Calculated properties

- MnRuIrSi in F-43m: r2SCAN meta-GGA G-modulus 121 GPa, modulus of elasticity 315 GPa, Poisson's coefficient ν 0.30, density 12 g/cm3, bulk modulus −V(∂P/∂V) 261 GPa, A^U 0.01